r²SCAN+rVV10 run on InTe5 [Cm, monoclinic] finished: elastic constant (C44) = 2.7 GPa, elastic constant (C55) = 6.1 GPa, elastic constant (C66) = 4.1 GPa, elastic constant (C15) = 1.4 GPa, elastic constant (C25) = 6.7 GPa, elastic constant (C35) = 7.6 GPa